r²SCAN+rVV10, against HSE06's band edges gives the As_{S} defect in orthorhombic Mg2CdSeS2 (Cmc2_1) a defect's donor level, below the conduction-band bottom of 2.35 eV, a defect's acceptor level, above the valence-band top of 1.61 eV and a defect's deepest level, from the nearer band edge of 1.61 eV. r2SCAN predicts that orthorhombic Co2AlO4 (Imma) has a shear modulus of 94 GPa and a Young's modulus of 246 GPa. r2SCAN predicts that the Cl_{i} defect in monoclinic Sr4Zr4O11 (Pm) (remark: may include the filling of a band, for that concentration alone) has a binding energy of one added Cl atom of 2.46 eV. r2SCAN gives the (2 1 1) surface plane of tetragonal Zr4CoCu (P4/mcc) a surface energy of 1.76 J/m². GW (G₀W₀@r²SCAN) gives tetragonal TiSn2O6 (P4_2/mnm) (start: r²SCAN) a calculated band gap of 3.97 eV. r2SCAN predicts that tetragonal AgZn2InTe4 (I-4) has a density of 5.76 g/cm³, an energy above competing phases of 8 meV/atom and a cohesive energy of 2.62 eV/atom. the study of adsorption in HSE06 (starting from r²SCAN's structures) gives the (0 0 1) surface plane of tetragonal Ba3Hf2O7 (I4/mmm) an adsorption energy of F by HSE06 of 0.932 eV. HSE06 predicts that tetragonal Cu2MgGeSe4 (I-4) has a magnetic moment of 0.00 μB per atom. r²SCAN+rVV10 predicts that SrAg2SiSe4 (I222) has a magnetic moment of 0.00 μB per atom. r²SCAN+rVV10 predicts that tetragonal ZrWO4 (I4_1/amd) has a bulk modulus of 288 GPa. r2SCAN predicts that monoclinic Tl4ThTe4 (C2/m) has a volume of 38.4 Å³ per atom. r²SCAN+rVV10 gives the (10-10) surface plane of hexagonal sodium carbonate (Na2CO3) (P6_3/mmc) (remark: perhaps lowered by a distortion) a surface energy of 0.55 J/m².